Calculated properties

When monoclinic K₂FeF₅ (#12) is calculated with r²SCAN+SOC, the MAE/V is 0.0053 MJ/m³ and the magnetic anisotropy energy (MAE) is 0.0039 meV per magnetic atom.
We ran HSE06+SOC on p-type carriers in rhombohedral HgInPSe (#160) and found that its highest power factor normalised by the relaxation time at 300 K with a Seebeck coefficient of magnitude no less than 100 microvolts per K is 6.2 ×10¹⁰ W/(m K² s) and its highest power factor normalised by the relaxation time at 600 K with a Seebeck coefficient of magnitude no less than 100 microvolts per K is 24 ×10¹⁰ W/(m K² s).
When monoclinic CrVI₆ (#15) is calculated with r²SCAN+SOC, the orbital magnetic moment of vanadium with spins along the b axis is -0.006 μB, the μ_orb of Cr (spins ∥ [103]) is 0.057 μB and the μ_orb of V (spins ∥ [103]) is -0.010 μB.
When tetragonal Sr₂MnPt₇P₃ (#119) is calculated with r²SCAN+SOC, the MAE/V is -1.34 MJ/m³ and the magnetic anisotropy energy (MAE) is -1.9 meV per magnetic atom.
When a Ga/F-terminated diamond(001) stack is calculated with r2SCAN meta-GGA, the specific interfacial energy is -3.35 J/m².
We ran r²SCAN+rVV10 on monoclinic ordered BaTe₀.₅Se₂.₅ (#8) and found that its root mean square displacement (RMSD) of Se along the crystallographic a axis at 298 K is 0.130 Å, its RMS atomic displacement (Se, b axis, 298 K) is 0.111 Å and its root-mean-square displacement of selenium along the c axis at 298 K is 0.115 Å.
We ran r²SCAN+SOC on p-type carriers in orthorhombic BiCuPtS₃ (#19) (remark: The undoped crystal's own electrons and holes change the coefficient by 10 μV/K or more up to 10¹⁹ per cm³ at 600 K and up to 10²⁰ at 900 K, and the second set's often at heavier doping and lower temperature too. Those values, of which some even have their sign reversed, hang on the gap, and on giving electrons and holes the same relaxation time. r2SCAN usually makes a gap too narrow) and found that its S (600 K, doping 1e+18 cm⁻³) is 53 μV K⁻¹.
We ran r2SCAN meta-GGA on MgTi2Co2 (P4/mbm) (remark: The state that began with all its spins parallel has lost its moments, and lies 5.1 meV per spin above this order in r2SCAN, which is far less than parallel spins do in the model. So its spins don't follow the model, and none of these values can be relied on) and found that its Weiss temperature is -65 K.
When a cadmium-on-silicon substitution in a-Si₄₂.₈₆N₅₇.₁₄ (mean across sites) is calculated with HSE06 hybrid DFT (remark: this method missed its lab check in oxides; a learned potential made the glass; only 1 of 6 sites gave a value), the Et − EV, vertical transition -2 → -1 is 0.54 eV and the vertical charge transition level below the CBM, charge -2 to -1 is 3.89 eV.
When Ba8Au3Si43 (R32) is calculated with r2SCAN meta-GGA, the electric field gradient (EFG) Vzz at gold nuclei is 2.29 ×10²¹ V/m², the quadrupole asymmetry parameter for gold is 0.16, the magnitude of CQ(Au) is 30.3 MHz and the highest nuclear quadrupole resonance frequency of gold is 15.2 MHz.
We ran r²SCAN+rVV10 on the K₂Se₃(010)/Cu₃TaS₄(100) interface and found that its work per unit area to separate the interface into two free surfaces is 0.59 J/m² and its interface dipole barrier is -2.06 eV.
When monoclinic BaPdAuSb₂ (#11) is calculated with r²SCAN+rVV10, the electric field gradient (EFG) Vzz at gold nuclei is -4.28 ×10²¹ V/m², the quadrupole asymmetry parameter for gold is 0.06, the magnitude of CQ(Au) is 56.6 MHz and the highest nuclear quadrupole resonance frequency of gold is 28.3 MHz.